DFT results

- rhombohedral lanthanum gallate (space group R-3c), temperature: 300: PET-MAD, anharmonic (SCPH), on a structure that the potential relaxed and DFT didn't MLIP-based SCPH lowest static phonon frequency of the superlattice at 300 K 36 cm⁻¹, static frequency of the softest cell-doubling mode at 300 K (SCPH, machine-learned potential) 56 cm⁻¹, degree of anharmonicity σ at 300 K from SCPH with a machine-learning potential 0.23, F_vib(300 K, SCPH, MLIP) 23.5 meV per atom, lowest temperature of dynamical stability from SCPH with an MLIP 80 K
- AgPr3Cu2Cl12 (space group P-6), temperature: 300: PET-OMat, anharmonic (SCPH), on a structure that the potential relaxed and DFT didn't MLIP-based SCPH lowest static phonon frequency of the superlattice at 300 K 30 cm⁻¹, static frequency of the softest cell-doubling mode at 300 K (SCPH, machine-learned potential) 30 cm⁻¹, lowest static optical phonon frequency at Γ, if that mode is polar (SCPH, ML potential, 300 K) 34 cm⁻¹, anharmonicity score σ^A with quantum zero-point fluctuations at 300 K from SCPH using an MLIP 0.35, F_vib(300 K, SCPH, MLIP) -38.5 meV per atom, lowest temperature of dynamical stability from SCPH with an MLIP 0.0 K
- AgAuO2 (space group P21/c), temperature: 300: PET-MAD, anharmonic (SCPH), on a structure that the potential relaxed and DFT didn't MLIP-based SCPH lowest static phonon frequency of the superlattice at 300 K 22 cm⁻¹, static frequency of the softest cell-doubling mode at 300 K (SCPH, machine-learned potential) 22 cm⁻¹, lowest static optical phonon frequency at Γ, if that mode is polar (SCPH, ML potential, 300 K) 36 cm⁻¹, degree of anharmonicity σ at 300 K from SCPH with a machine-learning potential 0.22, F_vib(300 K, SCPH, MLIP) 2.7 meV per atom, lowest temperature of dynamical stability from SCPH with an MLIP 0.0 K
- GaAlTeO6 (space group P4_2nm), temperature: 300: PET-OMAD, anharmonic (SCPH), on a structure that the potential relaxed and DFT didn't MLIP-based SCPH lowest static phonon frequency of the superlattice at 300 K 76 cm⁻¹, static frequency of the softest cell-doubling mode at 300 K (SCPH, machine-learned potential) 76 cm⁻¹, lowest static optical phonon frequency at Γ, if that mode is polar (SCPH, ML potential, 300 K) 120 cm⁻¹, degree of anharmonicity σ at 300 K from SCPH with a machine-learning potential 0.19, F_vib(300 K, SCPH, MLIP) 57.9 meV per atom, lowest temperature of dynamical stability from SCPH with an MLIP 0.0 K